Simulation summary

| crystal | symmetry | case | method | remark | result |
|---|---|---|---|---|---|
| PtIrRuMo$_{3}$ | Amm2, No. 38 | - | PET-OMAD-S (machine-learned potential) | - | volume per atom 14.6 Å^3/atom |
| Y$_{3}$Li$_{2}$NaS$_{6}$ | C2/m, No. 12 | - | vdW-DF-cx | - | volume per atom 20.8 Å^3/atom |
| BaNb4O6 | P4/mmm | - | HSEsol | - | calculated bandgap 0.00 eV |
| Na2SnTe3 | Cmc21 | - | r2SCAN meta-GGA | - | volume per atom 39.3 Å^3/atom |
| Al$_{4}$Ni$_{3}$Pt | Im$\bar{3}$m, No. 229 | - | r2SCAN meta-GGA | - | bulk modulus 183 GPa |
| Pb$_{4}$MgS$_{3}$Se$_{2}$ | I4/mmm, No. 139 | - | MS-PBEl | doubtful: it includes the strain energy of another functional's geometry | E$_{f}$ -0.61 eV/atom |
| C12H36Cl12O6S6Tc3 | P-1 | at 3 GPa | rVV10 | doubtful | electron effective mass m* 4.77 m₀ |
| AlFe$_{2}$RuC | P4/mmm, No. 123 | - | MACE-MPA-0 (machine-learned potential) | - | lowest zone-center optical phonon frequency (negative if imaginary) 48.00 cm-1 |
| Sc4AlC2Pb | P-6m2 | - | r2SCAN meta-GGA | - | elastic modulus C$_{33}$ 197.3 GPa; elastic modulus C$_{44}$ 55.44 GPa; Poisson's ratio ν$_{H}$ in the Hill approximation 0.214; longitudinal sound speed in the polycrystalline material 6.051 km/s; polycrystalline transverse sound velocity 3.651 km/s; Debye temperature from elastic wave velocities 456.7 K |
| TiTa2NiSi4 | Pmm2 | at 3 GPa | optB88-vdW | - | calculated bandgap 0.00 eV |
| NbCa$_{2}$N$_{3}$ | C2/c, No. 15 | -3% (010) biaxial strain | PBEsol+DMFT | - | maximum long-time d-shell magnetic moment in the paramagnetic phase 0.046 Bohr magnetons; largest instantaneous d-electron local moment 1.578 Bohr magnetons |
| Ni$_{3}$FeB$_{4}$ | Pmm2, No. 25 | - | GGA-PBEsol | - | volume per atom 7.8 Å^3/atom |
| Ni$_{3}$PtCo$_{2}$Fe$_{4}$ | Amm2, No. 38 | under 9 GPa | r2SCAN meta-GGA | - | calculated bandgap 0.00 eV |
| MnRh5Cu2 | I4/mmm | - | GGA-PBEsol | - | bulk modulus 234 GPa |
| NiAu | R-3m | - | EAM (force field) | - | volume per atom 14.3 Å^3/atom |
| W$_{8}$Ta$_{2}$Ti | C2/m, No. 12 | - | EAM (force field) | - | volume per atom 16.3 Å^3/atom |